[DFT-r2SCAN] AlP:Te (F-43m, N_Te = 7.6×10²⁰ cm⁻³, 3.12% of P sites), neutral dopants arranged periodically, fixed undoped r2SCAN cell, without spin-orbit interaction (remark: not checked against measurements): cell volume times rms matrix element of the dopant potential between conduction states separated by 1.15 Å⁻¹ and lying 0.00 eV from the band edge = 92 eV Å³
[DFT-r2SCAN] Zn2SnO4 (P4122) with Ce on 3.12% of the Zn sites (7.7×10²⁰ cm⁻³), periodic array of neutral dopants, site beside 4 O, at the undoped r2SCAN lattice, no spin-orbit coupling (remark: not checked against measurements; the relaxation didn't fully converge): cell volume times rms matrix element of the dopant potential between conduction states separated by 0.63 Å⁻¹ and lying 1.11 eV from the band edge = 42 eV Å³
[HSE06 on r2SCAN geometries] AlP (F-43m) with a substitutional selenium concentration of 1.5×10²¹ cm⁻³ (6.25% of the phosphorus sublattice), neutral dopants arranged periodically, fixed undoped r2SCAN cell, without spin-orbit interaction (remark: not checked against measurements): cell volume times rms matrix element of the dopant potential between conduction states separated by 1.15 Å⁻¹ and lying 0.00 eV from the band edge = 75 eV Å³
[LAK on r2SCAN geometries] InGaZnO4 (space group R3m) doped with 1.4×10²¹ cm⁻³ P on 11.1% of the Zn sites, crystal with separate Ga and Zn layers, neutral dopants in a periodic supercell, undoped r2SCAN lattice parameters, Cs site symmetry, without SOC (remark: not checked against measurements; the host is distorted throughout the cell; another form is close in energy, and other methods may prefer it): cell volume times rms matrix element of the dopant potential between conduction states separated by 0.73 Å⁻¹ and lying 1.51 eV from the band edge = 35 eV Å³